First-principles data

crystal  symmetry  functional  E_hull [meV atom⁻¹]  energy of cohesion [eV atom⁻¹]  D_calc [g cm⁻³]  formation energy E_f calculated with spin–orbit coupling (SOC) [eV atom⁻¹]
C11H8IN3O2  P-1, No. 2  r2SCAN+rVV10  301  5.10  2.01  -0.093